Simulation summary

Formula & Case & Theory & Remark & Vertical level above valence band of orthorhombic HfO2 (charge +1 to 0) [eV] & Relaxation energy after the vertical transition (charge +1 to 0) [eV] & Vertical level above valence band of orthorhombic HfO2 (charge 0 to +1) [eV] & Relaxation energy after the vertical transition (charge 0 to +1) [eV] & Mass-weighted displacement ΔQ between the charge states (+1/0) [amu^½ Å] \\
\hline
vacant O site near the interface of orthorhombic-phase HfO2(100) on amorphous Al2O3 & z = 1.3 Å into a-Al2O3 (z = 0 at interface 1), bonding neighbors: 3 Al & HSE06 & one site in one model; a metastable level; this method missed its lab check; includes rebonding & 5.09 & 1.77 & 1.35 & 1.97 & 6.5 \\
an O vacancy near the interface of orthorhombic HfO2(100) on amorphous SiO2 & 0.4 Å into the orthorhombic HfO2 from interface 2, at a site bonded to 2 Hf & HSE06 & one site in one model; a metastable level; this method missed its lab check & 5.70 & 1.11 & 3.41 & 1.17 & 4.5 \\